{"compound": "M-phase (P21/c) ZrO2 (-111) film with 5 layers of metal ions and vacuum on both sides", "system": "before adsorption", "method": "PBEsol on r2SCAN+rVV10 geometries", "remark": "not checked against measurements", "surface energy (mean of both faces) [J/m²]": 1.08, "energy relative to the bulk monoclinic (P21/c) phase [meV per cation]": 299.7, "magnitude of the difference between its faces' vacuum levels [eV]": 0.00}
{"compound": "M-phase (P21/c) HfO2 (-111) film with 5 layers of metal ions and vacuum on both sides", "system": "peroxide-type oxygen adsorption on both sides, 4 O per side per 44 Å² cell", "method": "LDA on r2SCAN+rVV10 geometries", "remark": "not checked against measurements", "surface energy (mean of both faces, relative to the crystal and free O2 at 0 K) [J/m²]": 1.74, "energy relative to the bulk monoclinic (P21/c) phase and free O2 at 0 K [meV per cation]": 472.2, "energy change from the bare film (per O added as a peroxide, taking up O2, negative if favorable) [eV]": 0.231, "magnitude of the difference between its faces' vacuum levels [eV]": 0.00}